When K2CdCl4 (C2/m) is calculated with r2SCAN, the shear modulus (Hill average) is 11.11 GPa, the Young's modulus (Hill average) is 28.27 GPa, the Poisson's ratio (Hill average) is 0.273, the longitudinal speed of sound in a polycrystal is 3.494 km/s and the transverse speed of sound in a polycrystal is 1.953 km/s. We ran r2SCAN on TaMn4Au (F-43m) (remark: doubtful) and found that its shear modulus (Hill average) is 81.46 GPa, its Young's modulus (Hill average) is 200.0 GPa, its elastic constant C11 is 207.2 GPa, its elastic constant C12 is 79.91 GPa, its elastic constant C44 is 96.09 GPa and its Poisson's ratio (Hill average) is 0.228. When Ti2Ni3Cu3 (R32) is calculated with EAM (force field), the shear modulus (Hill average) is 18.74 GPa, the Young's modulus (Hill average) is 53.10 GPa, the elastic constant C11 is 133.4 GPa, the elastic constant C12 is 99.62 GPa, the elastic constant C13 is 80.76 GPa and the elastic constant C33 is 167.5 GPa. When Co2NiPd (P4/nmm) is calculated with EAM (force field), the shear modulus (Hill average) is 58.38 GPa, the Young's modulus (Hill average) is 157.8 GPa, the elastic constant C11 is 269.0 GPa, the elastic constant C12 is 108.2 GPa, the elastic constant C13 is 162.1 GPa and the elastic constant C33 is 192.2 GPa. When VRu7 (Fm-3m) (lattice parameters set to VNi7 values) is calculated with r2SCAN, the shear modulus (Hill average) is 332.0 GPa, the Young's modulus (Hill average) is 876.8 GPa, the elastic constant C11 is 1068 GPa, the elastic constant C12 is 687.5 GPa, the elastic constant C44 is 482.0 GPa and the Poisson's ratio (Hill average) is 0.321. When MgLi2PbS4 (I-42m) is calculated with MACE-MPA-0 (machine-learned potential), the shear modulus (Hill average) is 15.77 GPa, the Young's modulus (Hill average) is 41.39 GPa, the elastic constant C11 is 50.79 GPa, the elastic constant C12 is 35.19 GPa, the elastic constant C13 is 29.31 GPa and the elastic constant C33 is 44.57 GPa. We ran SevenNet-l3i5 (machine-learned potential) on CdMg3O4 (R-3m) and found that its shear modulus (Hill average) is 77.79 GPa, its Young's modulus (Hill average) is 198.3 GPa, its elastic constant C11 is 255.4 GPa, its elastic constant C12 is 91.26 GPa, its elastic constant C13 is 84.42 GPa and its elastic constant C33 is 287.9 GPa. We ran MACE-MPA-0+D3(BJ) (machine-learned potential) on SrPb3Ti4O12 (Amm2) and found that its shear modulus (Hill average) is 61.46 GPa, its Young's modulus (Hill average) is 154.8 GPa, its Poisson's ratio (Hill average) is 0.259, its longitudinal speed of sound in a polycrystal is 5.114 km/s, its transverse speed of sound in a polycrystal is 2.917 km/s and its elastic Debye temperature is 415.2 K. We ran r2SCAN+D3(BJ) on C4Cl4S3 (P-1) and found that its shear modulus (Hill average) is 4.90 GPa, its Young's modulus (Hill average) is 12.75 GPa and its Poisson's ratio (Hill average) is 0.301. We ran PET-OMat-S (machine-learned potential) on Sr4GeTeSe4 (I4/m) and found that its shear modulus (Hill average) is 24.99 GPa, its Young's modulus (Hill average) is 62.23 GPa, its elastic constant C11 is 82.75 GPa, its elastic constant C12 is 22.64 GPa, its elastic constant C13 is 14.69 GPa and its elastic constant C33 is 97.02 GPa. When WAl2Mo2C5 (R3m) is calculated with PET-OMAD-S (machine-learned potential), the shear modulus (Hill average) is 97.05 GPa, the Young's modulus (Hill average) is 259.0 GPa, the elastic constant C11 is 399.1 GPa, the elastic constant C12 is 173.3 GPa, the elastic constant C13 is 188.3 GPa and the elastic constant C33 is 449.9 GPa. We ran PET-OMAD-S (machine-learned potential) on SrCu6As2 (P4/mmm) and found that its shear modulus (Hill average) is 29.21 GPa, its Young's modulus (Hill average) is 77.47 GPa, its elastic constant C11 is 151.9 GPa, its elastic constant C12 is 6.79 GPa, its elastic constant C13 is 62.82 GPa and its elastic constant C33 is 98.75 GPa. When BeMn2Se2Te (P3m1) is calculated with MACE-MPA-0 (machine-learned potential) (remark: not the ground state), the shear modulus (Hill average) is 18.46 GPa, the Young's modulus (Hill average) is 48.98 GPa, the elastic constant C11 is 76.88 GPa, the elastic constant C12 is 34.21 GPa, the elastic constant C13 is 29.98 GPa and the elastic constant C33 is 81.27 GPa. We ran PET-MAD-S 1.6 (machine-learned potential) on B7P2AsSb4 (R3m) and found that its shear modulus (Hill average) is 99.42 GPa, its Young's modulus (Hill average) is 235.7 GPa, its elastic constant C11 is 263.8 GPa, its elastic constant C12 is 63.52 GPa, its elastic constant C13 is 40.59 GPa and its elastic constant C33 is 308.1 GPa. When SrHfSb2 (R-3m) is calculated with MACE-MPA-0 (machine-learned potential), the shear modulus (Hill average) is 31.34 GPa, the Young's modulus (Hill average) is 78.24 GPa, the elastic constant C11 is 93.88 GPa, the elastic constant C12 is 24.82 GPa, the elastic constant C13 is 38.51 GPa and the elastic constant C33 is 75.27 GPa. When PdCo2Sn2 (Pmma) is calculated with MACE-MPA-0 (machine-learned potential), the shear modulus (Hill average) is 55.39 GPa, the Young's modulus (Hill average) is 145.6 GPa, the Poisson's ratio (Hill average) is 0.314, the longitudinal speed of sound in a polycrystal is 4.614 km/s, the transverse speed of sound in a polycrystal is 2.403 km/s and the elastic Debye temperature is 317.8 K. When ZnMnGe (P4/nmm) is calculated with PET-OMat-S (machine-learned potential) (remark: not the ground state), the shear modulus (Hill average) is 50.55 GPa, the Young's modulus (Hill average) is 131.1 GPa, the elastic constant C11 is 158.7 GPa, the elastic constant C12 is 92.75 GPa, the elastic constant C13 is 60.25 GPa and the elastic constant C33 is 224.0 GPa. We ran GFN1-xTB (tight binding) on Al4P3Bi (I-42m) and found that its shear modulus (Hill average) is 26.14 GPa, its Young's modulus (Hill average) is 68.00 GPa, its elastic constant C11 is 81.15 GPa, its elastic constant C12 is 44.97 GPa, its elastic constant C13 is 44.50 GPa and its elastic constant C33 is 80.89 GPa. When Al4TeSe5 (C2) is calculated with MACE-MPA-0 (machine-learned potential), the shear modulus (Hill average) is 30.55 GPa, the Young's modulus (Hill average) is 79.73 GPa, the Poisson's ratio (Hill average) is 0.305, the longitudinal speed of sound in a polycrystal is 4.771 km/s, the transverse speed of sound in a polycrystal is 2.527 km/s and the elastic Debye temperature is 300.6 K. When AgAlO2 (R-3m) (on the lattice of AgGaO2) is calculated with r2SCAN, the shear modulus (Hill average) is 59.97 GPa, the Young's modulus (Hill average) is 153.7 GPa, the elastic constant C11 is 220.8 GPa, the elastic constant C12 is 58.13 GPa and the elastic constant C13 is 35.63 GPa. When CaZnBiSb (I4/mmm) (lattice parameters set to SrZnBiSb values) is calculated with PET-OMat-S (machine-learned potential), the shear modulus (Hill average) is 8.11 GPa, the Young's modulus (Hill average) is 21.18 GPa, the elastic constant C11 is 51.32 GPa, the elastic constant C12 is 29.94 GPa, the elastic constant C13 is 11.60 GPa and the elastic constant C33 is 11.66 GPa. We ran PET-OMAD-S (machine-learned potential) on TaNb2WC4 (R3m) and found that its shear modulus (Hill average) is 142.9 GPa, its Young's modulus (Hill average) is 370.0 GPa, its elastic constant C11 is 480.7 GPa, its elastic constant C12 is 194.5 GPa, its elastic constant C13 is 226.2 GPa and its elastic constant C33 is 443.8 GPa. When In2B2As3P (Fmm2) is calculated with PET-OMat-S (machine-learned potential), the shear modulus (Hill average) is 35.63 GPa, the Young's modulus (Hill average) is 92.77 GPa, the Poisson's ratio (Hill average) is 0.302, the Vickers hardness (empirical estimate) is 5.381 GPa, the longitudinal speed of sound in a polycrystal is 4.899 km/s and the transverse speed of sound in a polycrystal is 2.611 km/s. When Y2PtPd3 (R-3m) is calculated with MACE-MPA-0 (machine-learned potential), the shear modulus (Hill average) is 47.72 GPa, the Young's modulus (Hill average) is 127.2 GPa, the elastic constant C11 is 192.5 GPa, the elastic constant C12 is 97.77 GPa, the elastic constant C13 is 87.15 GPa and the elastic constant C33 is 216.8 GPa. When B1 YSb is calculated with PET-MAD-S 1.6 (machine-learned potential), the shear modulus (Hill average) is 35.92 GPa, the Young's modulus (Hill average) is 89.47 GPa, the elastic constant C11 is 141.7 GPa, the elastic constant C12 is 16.98 GPa, the elastic constant C44 is 24.41 GPa and the Poisson's ratio (Hill average) is 0.245. We ran PET-OMAD-S (machine-learned potential) on CsAuBr2I (I4/mmm) and found that its shear modulus (Hill average) is 6.56 GPa, its Young's modulus (Hill average) is 16.89 GPa, its elastic constant C11 is 29.41 GPa, its elastic constant C12 is 12.29 GPa, its elastic constant C13 is 0.53 GPa and its elastic constant C33 is 33.97 GPa. When Ga6P4SbAs (C222) (lattice parameters set to In6P4SbAs values) is calculated with GFN1-xTB (tight binding), the shear modulus (Hill average) is 25.07 GPa, the Young's modulus (Hill average) is 57.90 GPa, the Poisson's ratio (Hill average) is 0.155, the longitudinal speed of sound in a polycrystal is 4.093 km/s, the transverse speed of sound in a polycrystal is 2.617 km/s and the elastic Debye temperature is 282.2 K. We ran PBEsol on Cd4SSe2Te (P-4m2) and found that its shear modulus (Hill average) is 15.09 GPa, its Young's modulus (Hill average) is 41.24 GPa, its elastic constant C11 is 77.70 GPa, its elastic constant C12 is 32.39 GPa and its elastic constant C13 is 45.33 GPa. We ran SevenNet-0 (machine-learned potential) on Y2S3 (P-3m1) and found that its shear modulus (Hill average) is 17.97 GPa, its Young's modulus (Hill average) is 49.45 GPa, its elastic constant C11 is 104.3 GPa, its elastic constant C12 is 66.85 GPa, its elastic constant C13 is 63.69 GPa and its elastic constant C33 is 60.63 GPa. When Fe8CoNi (P3m1) is calculated with EAM (force field), the shear modulus (Hill average) is 30.97 GPa, the Young's modulus (Hill average) is 85.28 GPa, the elastic constant C11 is 163.8 GPa, the elastic constant C12 is 131.6 GPa, the elastic constant C13 is 54.89 GPa and the elastic constant C33 is 227.2 GPa. When MnFe2Co (I4/mmm) is calculated with SevenNet-l3i5 (machine-learned potential), the shear modulus (Hill average) is 46.41 GPa, the Young's modulus (Hill average) is 128.9 GPa, the elastic constant C11 is 209.6 GPa, the elastic constant C12 is 208.8 GPa, the elastic constant C13 is 172.4 GPa and the elastic constant C33 is 219.2 GPa. We ran MACE-MPA-0 (machine-learned potential) on PtCuPS2 (Cmc21) and found that its shear modulus (Hill average) is 37.91 GPa, its Young's modulus (Hill average) is 102.8 GPa, its Poisson's ratio (Hill average) is 0.356, its longitudinal speed of sound in a polycrystal is 4.951 km/s, its transverse speed of sound in a polycrystal is 2.342 km/s and its elastic Debye temperature is 305.1 K.